First-principles data

WAs2 (C2/m, no. 12), selenium atom occupying a tungsten lattice site, 1 in 12 by MACE-MPA-0 (machine-learned potential) → substitutional energy 2.4 eV
RuAlO4 (P21/c), N substituting for O (next to 2 Al and 1 Ru), 1 in 24 by MACE-MPA-0 (machine-learned potential) → substitutional energy 3.9 eV
GaCuY2 (P4/mmm, no. 123), tin atom occupying a gallium lattice site, 1 in 8 by HSE06 (remark: doubtful: it includes the strain energy of another functional's geometry) → substitutional energy -0.2 eV
Au2Nb (P6/mmm, no. 191), cadmium atom occupying a gold lattice site, 1 in 18 by PET-OMat-S (machine-learned potential) → substitutional energy 0.5 eV
CdKCO3F (P-6c2, no. 188), nitrogen atom occupying an oxygen lattice site, 1 in 18 by LDA (remark: doubtful: it includes the strain energy of another functional's geometry) → substitutional energy 4.4 eV
AcFBrI, O substituting for F in a sheet, 1 in 9 by SOGGA (remark: doubtful: it includes the strain energy of another functional's geometry) → substitutional energy 2.8 eV
LuCo3B2 (P6/mmm), Zr substituting for Lu, 1 in 6 by HSE06 → substitutional energy 0.0 eV
Cd2RbCsP2 (P-3m1, no. 164), germanium atom occupying a phosphorus lattice site, 1 in 8 by PBEsol → substitutional energy 1.3 eV
WY2O6 (P42/mnm, no. 136), calcium atom occupying an yttrium lattice site, 1 in 8 by MS2 (remark: doubtful: it includes the strain energy of another functional's geometry) → substitutional energy 3.7 eV
Al3CoRhRu (P4mm, no. 99), zinc atom occupying an aluminum lattice site (next to 4 Rh and 4 Ru), 1 in 12 by PBEsol → substitutional energy 1.5 eV
Ag6InAl (P4/mmm), Pb substituting for Ag (next to 8 Ag, 2 Al and 2 In), 1 in 24 by r²SCAN → substitutional energy 0.8 eV
SnCa2O4 (Pbam, no. 55), phosphorus atom occupying an oxygen lattice site (4-fold site), 1 in 16 by HSE06 → substitutional energy 6.1 eV
Zn2Cd2SeTe3 (P-4m2, no. 115), chlorine atom occupying a tellurium lattice site (next to 2 Cd and 2 Zn), 1 in 12 by PBEsol → substitutional energy 0.4 eV
HfCu2Rb2Te4 (C222, no. 21), selenium atom occupying a tellurium lattice site, 1 in 16 by r²SCAN → substitutional energy -0.6 eV
AlLuO3 (Imma, no. 74), cadmium atom occupying an aluminum lattice site, 1 in 8 by r²SCAN+D3(BJ)-ATM → substitutional energy 8.9 eV
Zr2HfScN (P2/m, no. 10), titanium atom occupying a zirconium lattice site, 1 in 12 by PBEsol → substitutional energy 0.2 eV
WB (C2/c, no. 15), cadmium atom occupying a tungsten lattice site, 1 in 14 by HSE06 → substitutional energy 3.8 eV
HgCdSSe (Pm, no. 6), gold atom occupying a cadmium lattice site (site 1 of 2), 1 in 8 by HSE06 (remark: doubtful: it includes the strain energy of another functional's geometry) → substitutional energy 2.7 eV
Heusler Fe2MnSi, cobalt atom occupying an iron lattice site, 1 in 16 by WC (remark: doubtful: it includes the strain energy of another functional's geometry) → substitutional energy -0.2 eV
Ga2InN2As (P3m1, no. 156), lead atom occupying an indium lattice site (site 2 of 2), 1 in 8 by r²SCAN (remark: doubtful) → substitutional energy 2.1 eV
MoW3S2Te6 (Pmm2, no. 25), scandium atom occupying a tungsten lattice site (site 3 of 3), 1 in 6 by HSE06 (remark: doubtful: it includes the strain energy of another functional's geometry) → substitutional energy -0.6 eV
SrGa2Al6 (P4/mmm), Si substituting for Al (site 2 of 3), 1 in 24 by MS0 (remark: doubtful: it includes the strain energy of another functional's geometry) → substitutional energy 0.9 eV
L12 AgPt3 (Pm-3m, no. 221), iridium atom occupying a silver lattice site, 1 in 8 by PBEsol → substitutional energy 0.2 eV
GaIn4P2As3 (P1, no. 1), tin atom occupying a phosphorus lattice site (next to 1 Ga and 3 In), 1 in 6 by HSE06 (remark: doubtful: it includes the strain energy of another functional's geometry) → substitutional energy 2.0 eV